r²SCAN predicts that CsHg2 (space group Imma) has an average Bader volume of Cs of 39.7 Å3 and an average Bader volume of Hg of 37.6 Å3.

r²SCAN+rVV10 predicts that FrK2Br3 (space group P-3m1, No. 164) has an average Bader volume of Fr of 44.8 Å3, an average Bader volume of K of 22.4 Å3 and an average Bader volume of Br of 48.1 Å3.

r²SCAN+rVV10 gives Tl4PbBr6 (space group R-3c, No. 167) an average Bader volume of Tl of 32.5 Å3, an average Bader volume of Pb of 23.4 Å3 and an average Bader volume of Br of 36.8 Å3.

r²SCAN+U gives RbV(SO4)2 (space group P-3, No. 147) an average Bader volume of Rb of 26.5 Å3, an average Bader volume of V of 7.9 Å3, an average Bader volume of S of 3.5 Å3 and an average Bader volume of O of 15.5 Å3.

r²SCAN gives Ra2Pb3O8 (space group C2/m, No. 12) an average Bader volume of Ra of 31.1 Å3, an average Bader volume of Pb of 14.7 Å3 and an average Bader volume of O of 16.7 Å3.

r²SCAN predicts that La3RhGe (space group Pnma, No. 62) has an average Bader volume of La of 26.1 Å3, an average Bader volume of Rh of 31.2 Å3 and an average Bader volume of Ge of 35.8 Å3.

r²SCAN gives Y3Pt4In4 (space group Immm, No. 71) an average Bader volume of Y of 15.7 Å3, an average Bader volume of Pt of 27.7 Å3 and an average Bader volume of In of 20.2 Å3.

r²SCAN predicts that AcPaMoO6 (space group Pc) has an average Bader volume of Ac of 19.2 Å3, an average Bader volume of Pa of 16.0 Å3, an average Bader volume of Mo of 11.3 Å3 and an average Bader volume of O of 12.2 Å3.

r²SCAN gives BaCu2F8 (space group P-1) an average Bader volume of Ba of 24.7 Å3, an average Bader volume of Cu of 7.2 Å3 and an average Bader volume of F of 13.6 Å3.

r²SCAN gives Sc2Mg2Ag3Zn (space group P-4m2, No. 115) an average Bader volume of Sc of 12.0 Å3, an average Bader volume of Mg of 6.4 Å3, an average Bader volume of Ag of 28.7 Å3 and an average Bader volume of Zn of 25.7 Å3.

r²SCAN gives AgCuSnSe4 (space group Imma, No. 74) an average Bader volume of Ag of 23.1 Å3, an average Bader volume of Cu of 11.9 Å3, an average Bader volume of Sn of 17.4 Å3 and an average Bader volume of Se of 28.0 Å3.

r²SCAN+rVV10 gives Pb7SnTe8 (space group Fm-3m, No. 225) an average Bader volume of Pb of 27.6 Å3, an average Bader volume of Sn of 26.4 Å3 and an average Bader volume of Te of 40.3 Å3.

r²SCAN predicts that YMo2Fe10 (space group Immm, No. 71) has an average Bader volume of Y of 14.2 Å3, an average Bader volume of Mo of 15.7 Å3 and an average Bader volume of Fe of 13.2 Å3.

r²SCAN+rVV10 gives La3Y2Se6 (space group R-3m, No. 166) an average Bader volume of La of 23.3 Å3, an average Bader volume of Y of 15.7 Å3 and an average Bader volume of Se of 34.9 Å3.

r²SCAN predicts that Sr6Bi2Al12O27 (space group R3, No. 146) has an average Bader volume of Sr of 17.2 Å3, an average Bader volume of Bi of 20.6 Å3, an average Bader volume of Al of 3.5 Å3 and an average Bader volume of O of 17.2 Å3.

r²SCAN gives Cs2LiGa3F12 (space group R-3m) an average Bader volume of Cs of 36.4 Å3, an average Bader volume of Li of 3.0 Å3, an average Bader volume of Ga of 6.4 Å3 and an average Bader volume of F of 14.2 Å3.